{"formula": "S grain-boundary diffusion in fcc Ag along the Σ5 (310)[001] symmetric tilt boundary", "xc": "r2SCAN", "remark": "this method missed its lab check", "diffusion barrier of the S_AgV_Ag pair along [001] [eV]": 0.39, "diffusion barrier of the S_AgV_Ag pair along [1-30] [eV]": 0.50, "E_m of the S interstitial/interstitialcy along [001] [eV]": 0.26}